Computed values

bixbyite In<sub>2</sub>O<sub>3</sub> (No. 206), sulfur substituting for oxygen, total magnetization (μB): 0 for q = +6, 1 for q = +5 / r2SCAN (remark: it has rearranged away from the named sites; the same atoms are lower as another defect; one charge is never the lowest (negative U); an unsure charge correction; this method missed its lab check) / (6+/5+) level relative to the valence band maximum 0.45 eV / (6+/5+) level's depth below the conduction band minimum 1.22 eV
amorphous InGaZnO<sub>4</sub> (a-InGaZnO<sub>4</sub>), H on metal at an O vacancy holding one H (charge -1; with two electrons trapped on metals) / HSE06 on r²SCAN geometries (remark: such values missed their lab check, which had only other elements; a learned potential made the glass; some sites may ionize in a larger cell; some sites aren't minima in HSE06; some sites include a lasting rearrangement of the glass; most sites are probably less stable than at charge +1) / size of the quadrupole coupling C_Q of ²H (mean over the 7 sites where it's bonded to 2 In) 0.063 MHz / size of the quadrupole coupling C_Q of ²H (mean over the 6 sites where it's bonded to 1 In and 1 Ga) 0.075 MHz / size of the quadrupole coupling C_Q of ²H (mean over the 9 sites where it's bonded to 1 In and 1 Zn) 0.060 MHz / size of the quadrupole coupling C_Q of ²H (mean over the 4 sites where it's bonded to 2 Zn) 0.062 MHz
fragmentation of adsorbed Al(N(CH<sub>3</sub>)<sub>2</sub>)3 into surface-bound Al(N(CH<sub>3</sub>)<sub>2</sub>)2 and N(CH<sub>3</sub>)<sub>2</sub> species on the (110) face of IrAl terminated by aluminum and iridium / RPBE//rev-vdW-DF2 / barrier height from the adsorbed reactant to the transition state 0.95 eV / E<sub>TS</sub> − E(gas-phase reactant) -0.15 eV
wurtzite Al<sub>0.67</sub>Sc<sub>0.33</sub>N doped with Ge (12.5% of cation sites), charge-compensated by cation vacancies (4.17% of cation sites), cell and ions relaxed to zero stress, single Al<sub>24</sub>Sc<sub>16</sub>Ge<sub>6</sub>N<sub>48</sub> SQS cell / PBEsol / ε<sub>⊥</sub>^S (static, E ⊥ c) 10.53 / low-frequency dielectric constant for E ∥ c, clamped cell 14.11
gas-phase dissociation PH2(SMe)⁻ → PH2 + SMe⁻ / ωB97M-V//ωB97X-D3(BJ) (remark: not checked against measurements; the ion is at best metastable) / E<sub>diss</sub> at 0 K 0.73 eV
Si<sub>2</sub>Ti (No. 70), migration of the boron interstitial, highest saddle point for 3D diffusion, B coordinated by 4 Si and 1 Ti, host Si displaced from lattice sites / r2SCAN / ħω of B (softer of two modes perpendicular to the path, fixed host) 61 meV / higher B vibrational frequency ħω normal to the jump path in a rigid host lattice 94 meV
BCl + I⁺ + 2e⁻ channel in the electron ionization of gas-phase BClI / CCSD(T)//ωB97X-D3(BJ) (remark: not checked against measurements) / thermochemical threshold E<sub>th</sub>(0 K) 11.95 eV
C-doped InAs (F-43m, 5.6×10²⁰ cm⁻³, 3.12% of In sites substituted), periodically arranged neutral impurities, cell dimensions from r2SCAN+rVV10 for the undoped crystal, no spin-orbit interaction / r2SCAN (remark: not checked against measurements; its carriers are neither clearly free nor bound; the conduction band edge is ill-defined) / shift of the lowest split CBM level upon doping -0.430 eV / CB-edge spectral weight in the lowest split level 68 % / ΔE<sub>C</sub> on doping, 2nd-lowest sublevel of the split edge 0.681 eV / unfolded spectral weight of the second-lowest component of the split conduction band minimum 25 %
near-interface hydrogen interstitial in HfO<sub>2</sub>/SiO<sub>2</sub>/strained Si<sub>0.75</sub>Ge<sub>0.25</sub>(001) (lattice-matched in plane to Si), 1.6 Å into the amorphous SiO2 from interface 1, the upper (001) face of Si0.75Ge0.25 against SiO2, bonded to 1 O at charge +1, bonded to 1 Si at charge -1 / HSE06 (remark: one site in one model; one charge is only metastable; a lower state of another sort isn't counted; its depth differs with its charge; this method missed its lab check; includes rebonding) / configuration coordinate displacement ΔQ for the +1/-1 transition 18.2 amu^½ Å
zinc-blende GeSi (F-43m), Ga on Ge's site, ordered model, charge -1, no free-carrier scattering, 1e20 defects/cm³ / HSE06 (partly with r²SCAN force constants) + T-matrix and Boltzmann transport (remark: the same calculation in r2SCAN missed its lab check on dopants that give free carriers; the real, disordered material conducts heat much less well) / LTC at 300 K with the defect modelled solely by its mass difference ΔM 132 W/(m·K) / lattice thermal conductivity at 300 K with defect scattering from force-constant changes only 115 W/(m·K)
rutile O<sub>2</sub>Ti (No. 136), fluorine substituting for oxygen, charge 0, spin 1/2, about Cs symmetry, nucleus: Ti with 6 O at 1.92 to 2.00 Å, 3.5 Å from the atom with the most spin / r²SCAN on HSE06 geometries (remark: not checked against measurements) / nuclear quadrupole coupling constant C<sub>Q</sub> of ⁴⁷Ti -12.4 MHz
isolated neutral As–Tc diatomic system, energies in the center-of-mass system, classical scattering by the repulsive branch of the lowest state identified / scalar-relativistic PBE0 (remark: not checked against measurements) / momentum transfer cross-section σ<sub>mt</sub> at a collision energy of 100 eV 4.43 Å² / momentum transfer cross-section σ<sub>mt</sub> at a collision energy of 300 eV 2.80 Å² / momentum transfer cross-section σ<sub>mt</sub> at a collision energy of 1000 eV 1.51 Å² / momentum transfer cross-section σ<sub>mt</sub> at a collision energy of 3000 eV 0.809 Å²